orthorhombic Sc$_{2}$AgIn$_{3}$ [Pmm2, no. 25] was studied in DFT-r2SCAN (remark: metallic, and in good metals electrons carry most of the heat), where its B/G equals 1.92, its longitudinal sound velocity equals 4.33 km s⁻¹, its shear-wave speed c$_{s}$ equals 2.40 km s⁻¹, its average elastic wave velocity v$_{m}$ equals 2.67 km s⁻¹, its Debye temperature equals 285 K and its κ$_{L}$,min equals 0.65 W/(m K).
tetragonal MgNbPd$_{2}$ [P4/mmm, no. 123] was studied in DFT-r2SCAN, where its ħω_p equals 5.23 eV, its root-mean-square Fermi velocity equals 5.96 ×10⁵ m/s, its λ × ρ$_{0}$ equals 11.5 ×10⁻¹⁶ Ω m², its ħω_p,min equals 4.82 eV, its maximum Drude plasma frequency equals 5.42 eV and its ρλ product along the best axis equals 10.3 ×10⁻¹⁶ Ω m².